Calculated properties

RbMgCrBr6 (P312)
functional: hybrid DFT (HSE06)
E_f: -1.51 eV/atom